Computed values

Q: What does band alignment (HSE06, as a correction to r2SCAN) give for the (100) facet of monoclinic TlAgV2O6 [C2/c] (against: SiC) (remark: about 2.0 eV more on a face of like energy)?
A: The HSE06 VBO for holes coming from cubic SiC is -0.03 eV.